DFT results

Ti2Ni3 in Cmcm, +3% uniaxial strain along [100]; MACE-MPA-0 (machine-learned potential); E(ε) − E(0): 4.765 meV atom⁻¹; uniaxial stress (tension positive): 3.795 GPa